First-principles data

* Mo₂RhNi (110) surface (space group Pmmm), 8.8 Å thick: LDA electronic density of states near the Fermi level (within about 0.2 eV) 1.009 states/eV per atom
* Zr₃PtNi₂Zn₃ (10-10) surface (space group P-62m), 12.0 Å thick: r2SCAN+rVV10 electronic density of states near the Fermi level (within about 0.2 eV) 0.713 states/eV per atom
* Ti₅TaCo₆, film with its surfaces parallel to the (010) planes, ~12 Å thick ({110} of the parent cubic lattice), outermost Co replaced by Ir: GGA-PBEsol electronic density of states near the Fermi level (within about 0.2 eV) 0.947 states/eV per atom, spin polarization ratio near the Fermi energy 21.49 %, maximum local spin moment 0.726 Bohr magnetons
* Ag₃Sn (100) surface (space group I4/mmm), 6.3 Å thick: LDA electronic density of states near the Fermi level (within about 0.2 eV) 0.414 states/eV per atom
* TaAu₅, film with its surfaces parallel to the (10-10) planes, ~13 Å slab cut parallel to {11-20} of the hexagonal parent structure, with Cu occupying the outermost Au sites: GGA-PBEsol electronic density of states near the Fermi level (within about 0.2 eV) 0.656 states/eV per atom
* MgV5Ru6, (001) film, about 13 Å thick ({110} on the underlying cubic axes), with Os for the outermost Ru: HSE electronic density of states near the Fermi level (within about 0.2 eV) 0.488 states/eV per atom
* Y2C (space group Fd-3m), (001) surface, 10.2 Å film: LDA electronic density of states near the Fermi level (within about 0.2 eV) 0.909 states/eV per atom
* RhPdZnGa (space group F-43m): HSE electronic density of states near the Fermi level (within about 0.2 eV) 0.342 states/eV per atom, ⟨v_F⟩ 6.445 10⁵ m/s